Computed values

ordered ZnSn₀.₂₅Ge₀.₂₅Si₀.₅N₂ [P1, triclinic] (-3% biaxial strain in the (001) plane, other dimensions held) was studied in DFT-PBE, where its strain energy per atom equals 28.57 meV/atom and its mean in-plane stress (negative in compression) equals -13.73 GPa.
ordered NiGe₀.₅Si₀.₅ [P2₁/m, monoclinic] (-1.2% uniaxial strain along [100]) was studied in CHGNet 0.3.0 (machine-learned potential), where its strain energy per atom equals 0.393 meV/atom and its σ_uniaxial (tensile > 0) equals -0.744 GPa.
Within PBE+D3, CdZn₂O₃ [Cm, monoclinic] (+3% uniaxial strain along [100], other dimensions held) is found to have a strain energy per atom of 5.805 meV/atom and a σ_uniaxial (tensile > 0) of 4.491 GPa.
Within rigid-ion Morse (force field), ZnAl2O4 spinel [Fd-3m] (-1.5% biaxial strain in the (001) plane) is found to have a strain energy per atom of 3.150 meV/atom and a mean in-plane stress (negative in compression) of -3.689 GPa.
alpha-PbO2-type TiO₂ (+1.5% biaxial strain in the (010) plane) was studied in Buckingham (force field), where its strain energy per atom equals 5.225 meV/atom and its mean in-plane stress (negative in compression) equals 5.514 GPa.
CoNi3B2 [Fmm2] (+2% uniaxial strain along [001]) was studied in PET-OMat-S (machine-learned potential), where its strain energy per atom equals 3.325 meV/atom and its σ_uniaxial (tensile > 0) equals 6.108 GPa.
Within DFT-PBEsol, ordered Sn₀.₅Si₀.₅O₂ [Cmmm, orthorhombic] (-2% biaxial strain in the (001) plane) is found to have a strain energy per atom of 11.52 meV/atom and a mean in-plane stress (negative in compression) of -9.095 GPa.
Ga₂InAsSb₂ [I-4m2, tetragonal] (+3% shear strain between [001] and [110]) was studied in DFT-PBEsol (remark: doubtful), where its strain energy per atom equals 1.632 meV/atom.
TiVCN [P4/mmm] (+3% uniaxial strain along [001]) was studied in GFN1-xTB (tight binding), where its strain energy per atom equals 8.224 meV/atom and its σ_uniaxial (tensile > 0) equals 8.985 GPa.
Within DFT-PBEsol, anatase-type ZrO₂ [I4₁/amd, tetragonal] (-1.5% uniaxial strain along [001]) is found to have a strain energy per atom of 1.384 meV/atom and a σ_uniaxial (tensile > 0) of -1.922 GPa.
Within GFN1-xTB (tight binding), ordered W₀.₇₅Mo₀.₂₅Se₂ [Imm2, orthorhombic] (-2.25% biaxial strain in the (010) plane) is found to have a strain energy per atom of 11.82 meV/atom and a mean in-plane stress (negative in compression) of -4.613 GPa.
ordered SnSe₀.₂₅Te₀.₇₅ [P4/mmm, tetragonal] (-4.5% biaxial strain in the (001) plane) was studied in DFT (r2SCAN), where its strain energy per atom equals 61.74 meV/atom and its mean in-plane stress (negative in compression) equals -8.074 GPa.
ordered Sr₀.₅Ca₀.₅RuO₃ [Amm2, orthorhombic] (-1% uniaxial strain along [010]) was studied in MACE-MPA-0 (machine-learned potential), where its strain energy per atom equals 0.855 meV/atom and its σ_uniaxial (tensile > 0) equals -2.234 GPa.
Within DFT-PBE, CuPt-ordered InGaP2 [R3m] (-3.6% biaxial strain in the (10-10) plane) is found to have a strain energy per atom of 27.84 meV/atom and a mean in-plane stress (negative in compression) of -5.359 GPa.
ordered AlTe₀.₅Se₀.₅ [P-6m2, hexagonal] (+4.5% shear strain between [11-20] and [0001]) was studied in hybrid DFT (HSE06) (remark: doubtful: it includes the strain energy of another functional's geometry), where its strain energy per atom equals 1.412 meV/atom.
InCu7O4 [C2/m] (+1.5% biaxial strain in the (001) plane) was studied in DFT (r2SCAN), where its strain energy per atom equals 0.753 meV/atom and its mean in-plane stress (negative in compression) equals 0.758 GPa.
Within CHGNet 0.3.0 (machine-learned potential), cubic YSn₃ (-3.6% uniaxial strain along [111], other dimensions held) is found to have a strain energy per atom of 5.006 meV/atom and a σ_uniaxial (tensile > 0) of -1.878 GPa.
ordered PtGe₀.₂₅Si₀.₇₅ [Pm, monoclinic] (+1% uniaxial strain along [010], other dimensions held) was studied in MACE-MPA-0 (machine-learned potential), where its strain energy per atom equals 1.088 meV/atom and its σ_uniaxial (tensile > 0) equals 2.197 GPa.
ordered Ge₀.₇₅Sn₀.₂₅ [P-3m1, trigonal] (+1.6% biaxial strain in the (0001) plane, other dimensions held) was studied in DFT-PBE, where its strain energy per atom equals 4.968 meV/atom and its mean in-plane stress (negative in compression) equals 1.902 GPa.
SrHfO₃ [P4/mbm, tetragonal] (+1.5% uniaxial strain along [110], other dimensions held) was studied in CHGNet 0.3.0+D3(BJ) (machine-learned potential), where its strain energy per atom equals 2.551 meV/atom and its σ_uniaxial (tensile > 0) equals 3.906 GPa.
cubic TiS2 [Fd-3m] (+1.5% biaxial strain in the (001) plane, other dimensions held) was studied in DFT-PBEsol, where its strain energy per atom equals 1.955 meV/atom and its mean in-plane stress (negative in compression) equals 1.704 GPa.
Within PET-OMAD-S (machine-learned potential), Ga₂NP [P3m1, trigonal] (-2.4% biaxial strain in the (0001) plane) is found to have a strain energy per atom of 11.67 meV/atom and a mean in-plane stress (negative in compression) of -5.261 GPa.
AuTe₂I [Pmma, orthorhombic] (+3% biaxial strain in the (010) plane) was studied in PBE+D3(BJ), where its strain energy per atom equals 10.57 meV/atom and its mean in-plane stress (negative in compression) equals 1.752 GPa.
Within DFT-PBE, ordered In₀.₅Al₀.₅P₀.₅Sb₀.₅ [Pmm2, orthorhombic] (+1.5% biaxial strain in the (010) plane) is found to have a strain energy per atom of 3.862 meV/atom and a mean in-plane stress (negative in compression) of 1.616 GPa.